Computed values

DFT (PBE) predicts that FeB (iron boride) (space group I41/amd) has a net moment of 0.68 μB per atom. Experimentally, FeB (Pnma) has a saturation moment per atom of 0.56 μB (extrapolated to 0 K).

DFT (PBE) gives AuIn intermetallic (space group Pm-3m) (remark: doubtful) a mean Fermi velocity of 10.05 10⁵ m/s.